SevenNet-l3i5 (machine-learned potential) gives SnPb3GeSi in Cm a transverse speed of sound in a polycrystal of 0.989 km/s and an elastic Debye temperature of 102.3 K.
DFT (PBEsol) gives InAl3As2P2 in Pmm2 a transverse speed of sound in a polycrystal of 3.229 km/s and an elastic Debye temperature of 377.8 K.
MACE-MPA-0 (machine-learned potential) gives hexagonal Nb12AlSi5C6 in P-62m a transverse speed of sound in a polycrystal of 3.505 km/s and an elastic Debye temperature of 482.6 K.
DFT (PBEsol) predicts that monoclinic YLu3S4Te2 in C2 (remark: doubtful: it relaxed to a cell whose proportions differ from the given one's by over 8%) has a transverse speed of sound in a polycrystal of 2.111 km/s and an elastic Debye temperature of 231.2 K.
SevenNet-0 (machine-learned potential) predicts that VIr2TeSe5 in Cm has a transverse speed of sound in a polycrystal of 1.661 km/s and an elastic Debye temperature of 201.7 K.
PET-MAD-S 1.6 (machine-learned potential) gives tetragonal In2Al8N8SbAs in P-4 a transverse speed of sound in a polycrystal of 4.170 km/s and an elastic Debye temperature of 578.2 K.
DFT (r2SCAN) predicts that Co2NiCu3 in P3m1 has a transverse speed of sound in a polycrystal of 2.788 km/s and an elastic Debye temperature of 416.9 K.
SevenNet-0 (machine-learned potential) predicts that Ir6Zn3AlGa2 in Cmmm has a transverse speed of sound in a polycrystal of 1.563 km/s and an elastic Debye temperature of 218.4 K.